Calculated properties

* diamond cubic Si, carbon interstitial paired with a substitutional indium impurity (Cᵢ–In_Si), charge 0, spin 1/2, about Cs symmetry, nucleus: Si with 1 C at 1.80 Å, 3 Si at 2.33 to 2.48 Å and 1 In at 3.02 Å, 1.8 Å from the atom with the most spin: HSE (remark: sensitive to the k-mesh; rough, as it's sensitive to the k-mesh; the isotropic part lacks core polarization) ²⁹Si isotropic hf coupling (Axx + Ayy + Azz)/3 36.7 MHz, ²⁹Si dipolar hyperfine coupling T (A∥ = a_iso + 2T) -1.15 MHz
* TiO₂ anatase, (100) film at +0.5% biaxial strain, space group Imma, the ideal anatase cell's axes, single domain at 0 K and fixed strain: GGA-PBEsol (remark: the same calculation in r2SCAN+rVV10 missed its lab check) isotropic average of the static dielectric tensor 53.3, through-thickness static relative permittivity 59.7, static dielectric constant ε0 in the a direction 59.7, static εr along b 70.1, static permittivity εc 30.0
* amorphous In-Zn oxide (In:Zn = 1:3), Zn atom (bonded to 4 O; 3.40 Å from the defect) at interstitial H (charge -1; as a hydroxyl; nearest metals Zn at 2.4 Å, In at 2.5 Å, Zn at 2.6 Å, In at 2.6 Å and Zn at 2.8 Å): HSE06 on r2SCAN geometries (remark: such values missed their lab check; a learned potential made the glass; metals trap two of the electrons, and in HSE06 such forms are almost never as stable as charge +1; includes a lasting rearrangement of the glass) ⁶⁷Zn C_Q -16.0 MHz
* freestanding (110)-oriented monoclinic HfO₂ (P21/c) thin film with a thickness of 8 cation layers, 1 O replaced by 2 F apiece on each surface per 38 Å² cell: one-shot HSE06 on r2SCAN+rVV10 orbitals and geometries (remark: not checked against measurements) surface energy γ (mean of both faces, relative to the crystal and free HF and H2O at 0 K) 0.34 J/m^2, E_form referenced to monoclinic P21/c bulk and free molecular HF and H₂O at 0 K 100.9 meV per cation, ΔE_rxn per O exchanged for 2 F (clean-slab reference, HF consumed, H₂O formed, negative if favored) -2.776 eV, change in ionization potential relative to the bare film (from the bulk VBM, averaged over both surfaces) 2.28 eV
* tetragonal (P42/nmc) ZrO₂ doped with 6.25 at.% Si (cation basis), epitaxial constraint: polar phase (001), biaxial strain 0%, orientation of lowest energy for this phase, 1 SQS, Zr₃₀Si₂O₆₄: r²SCAN (remark: not checked against measurements; the tetragonal cell is distorted, and is tetragonal only on average) mean electronic dielectric constant 4.89
* clean TiN(100) surface, reaction Ru(tmm)(CO)3 → Ru(tmm)(CO)2* + CO* (Ru(tmm)(CO)3 = tricarbonyl(trimethylenemethane)ruthenium) at a full inhibitor layer of CF3COOH (bound by CF3COOH → C2O2F3* + ½ H2; 5.6 per nm²), less one molecule per cell,, supercell area 1.78 nm², p_gas = 10 Pa: transition-state theory on optB88-vdW//r2SCAN+rVV10 (remark: not checked against measurements; from a constrained structure, not a true saddle; its electronic state is in doubt; the product can fall back, so it assumes a further step that takes 1 s; with estimated vibrations) log10 of net reaction events per site per second at 150 °C, disregarding competing reactions -17.4, log10 of net reaction events per site per second at 250 °C, disregarding competing reactions -16.7, log10 of net reaction events per site per second at 350 °C, disregarding competing reactions -16.1
* Mg-Si co-doped h-BN-like GaN (16.7% Mg, 16.7% Si of cation sites), constrained to be planar, no applied stress, one SQS realization with cell contents Ga₃₂Mg₈Si₈N₄₈: HSE06 on r2SCAN+rVV10 geometries (remark: not checked against measurements) energy difference from the wurtzite phase, E − E_wurtzite 428.6 meV per formula unit
* 4H-SiC (P63mc), C on Si's site next to a vacancy of Si, 4H polytype, charge -1, Cs symmetry, local vibrational mode: the highest of 3, mostly of atoms other than the defect's C, in a phonon gap: RPBE at r2SCAN's lattice (remark: its lab check passed, but had no case like this; the ground state's spin is unsure) harmonic vibrational frequency 707 cm-1